{"compound": "MgScIr4Ga2", "space_group": "P4/mmm", "method": "HSE06", "density of electronic states g(E) within roughly 0.4 eV on either side of the Fermi level [states/eV per atom]": 0.145, "shear modulus (VRH average) [GPa]": 115.5, "Hill-averaged Young's modulus [GPa]": 293.6, "second-order elastic constant C11 [GPa]": 376.5, "second-order elastic constant C12 [GPa]": 117.6, "second-order elastic constant C13 [GPa]": 148.0}
{"compound": "CoRu8", "space_group": "C2/m", "method": "WC", "density of electronic states g(E) within roughly 0.4 eV on either side of the Fermi level [states/eV per atom]": 1.135}
{"compound": "Ba2ZrRuO6", "space_group": "I4/mmm", "system": "F replacing O (F_O), 1 in every 18 substituted", "method": "HSE06", "density of electronic states g(E) within roughly 0.4 eV on either side of the Fermi level [states/eV per atom]": 0.008, "M_tot per cell [μ_B]": 5, "largest local magnetic moment (spin contribution) [μ_B]": 1.273}
{"compound": "CsTcCl6", "space_group": "R-3m", "system": "neutral Tc interstitial (Tc_i), supercell of 32 atoms", "method": "r2SCAN", "density of electronic states g(E) within roughly 0.4 eV on either side of the Fermi level [states/eV per atom]": 0.969}
{"compound": "Hf4Zr2TiN7", "space_group": "R3m", "system": "O substituting for N (site 4 of 7), 4.76% O", "method": "r2SCAN", "density of electronic states g(E) within roughly 0.4 eV on either side of the Fermi level [states/eV per atom]": 0.328}
{"compound": "Ca4RhAu3", "space_group": "R-3m", "method": "PBEsol", "density of electronic states g(E) within roughly 0.4 eV on either side of the Fermi level [states/eV per atom]": 0.470}
{"compound": "CoCuSnBi", "space_group": "P3m1", "system": "neutral Bi interstitial, 36-atom cell", "method": "HSE06", "density of electronic states g(E) within roughly 0.4 eV on either side of the Fermi level [states/eV per atom]": 0.377}
{"compound": "Ba2AlTe4", "space_group": "P2_1/m", "system": "neutral missing Te atom (v_Te) (site 3 of 3), supercell of 28 atoms", "method": "PBEsol", "remark": "doubtful: the cells may differ in a second way, such as a distortion that only some of them made, so their differences needn't come from the stated change", "density of electronic states g(E) within roughly 0.4 eV on either side of the Fermi level [states/eV per atom]": 0.020}
{"compound": "WV2O6", "space_group": "P4_2/mnm", "system": "Se replacing vanadium (Se_V), 1 in every 8 substituted", "method": "vdW-DF-cx", "density of electronic states g(E) within roughly 0.4 eV on either side of the Fermi level [states/eV per atom]": 0.465, "spin polarization near E_F [%]": 62.26, "M_tot per cell [μ_B]": 14.3, "largest local magnetic moment (spin contribution) [μ_B]": 1.817}
{"compound": "Zr5Al3N", "space_group": "P63/mcm", "system": "Ga substituting for Al, 1 in 12", "method": "r2SCAN-L", "density of electronic states g(E) within roughly 0.4 eV on either side of the Fermi level [states/eV per atom]": 0.696}
{"compound": "Sc9In3O2", "space_group": "P-3m1", "system": "S substituting for O, 1 in 4", "method": "r2SCAN", "density of electronic states g(E) within roughly 0.4 eV on either side of the Fermi level [states/eV per atom]": 0.877}
{"compound": "Hf2MnRh", "space_group": "P4/mmm", "system": "Cu replacing Mn (Cu_Mn), 1 in every 8 substituted", "method": "PBEsol", "density of electronic states g(E) within roughly 0.4 eV on either side of the Fermi level [states/eV per atom]": 0.522}
{"compound": "TaSe3", "space_group": "P2_1/m", "system": "Sr replacing Ta (Sr_Ta) (site 1 of 2), 1 in every 12 substituted", "method": "r2SCAN+SOC", "density of electronic states g(E) within roughly 0.4 eV on either side of the Fermi level [states/eV per atom]": 0.154}
{"compound": "Sc2Pt3Sn", "space_group": "P-3m1", "system": "Pb replacing Sn (Pb_Sn), 1 in every 6 substituted", "method": "PBEsol", "density of electronic states g(E) within roughly 0.4 eV on either side of the Fermi level [states/eV per atom]": 0.489}
{"compound": "MgCuP", "space_group": "P6_3/mmc", "system": "Ga replacing Mg (Ga_Mg), x_Ga = 25%", "method": "SCAN+rVV10", "density of electronic states g(E) within roughly 0.4 eV on either side of the Fermi level [states/eV per atom]": 0.169}
{"compound": "B2 YIn", "system": "neutral Y antisite on the In site (Y_In), supercell of 32 atoms", "method": "HSE06", "density of electronic states g(E) within roughly 0.4 eV on either side of the Fermi level [states/eV per atom]": 0.613}
{"compound": "BaAgBi", "space_group": "P-6m2", "method": "r2SCAN+SOC", "remark": "doubtful", "density of electronic states g(E) within roughly 0.4 eV on either side of the Fermi level [states/eV per atom]": 0.199}
{"compound": "Zr2B", "space_group": "R-3m", "system": "S replacing B (S_B), 1 in every 8 substituted", "method": "BEEF-vdW", "density of electronic states g(E) within roughly 0.4 eV on either side of the Fermi level [states/eV per atom]": 0.753}
{"compound": "Ca6AgGa5", "space_group": "Cmmm", "system": "neutral Ca vacancy (next to 2 Ag and 6 Ga), 36-atom cell", "method": "r2SCAN", "density of electronic states g(E) within roughly 0.4 eV on either side of the Fermi level [states/eV per atom]": 0.488}
{"compound": "Ru9Ir5", "space_group": "P3m1", "system": "Co replacing Ru (Co_Ru) (site 4 of 9), x_Co = 11.1%", "method": "LDA", "density of electronic states g(E) within roughly 0.4 eV on either side of the Fermi level [states/eV per atom]": 0.955, "spin polarization near E_F [%]": -1.19, "largest local magnetic moment (spin contribution) [μ_B]": 1.282}
{"compound": "BaMg4Ge2Si", "space_group": "P4/mmm", "system": "neutral missing Si atom (v_Si), supercell of 32 atoms", "method": "r2SCAN+SOC", "density of electronic states g(E) within roughly 0.4 eV on either side of the Fermi level [states/eV per atom]": 0.218}
{"compound": "TiWP2", "space_group": "P-3m1", "system": "neutral Ti-on-W antisite, 36-atom cell", "method": "AM05", "density of electronic states g(E) within roughly 0.4 eV on either side of the Fermi level [states/eV per atom]": 0.498}
{"compound": "TaMoN", "space_group": "P4/nmm", "system": "Ni replacing Mo (Ni_Mo), 1 in every 8 substituted", "method": "HSE06", "density of electronic states g(E) within roughly 0.4 eV on either side of the Fermi level [states/eV per atom]": 0.280}
{"compound": "TaNi7", "space_group": "P-6m2", "system": "neutral missing Ni atom (v_Ni) (site 2 of 3), supercell of 24 atoms", "method": "HSEsol", "density of electronic states g(E) within roughly 0.4 eV on either side of the Fermi level [states/eV per atom]": 0.673}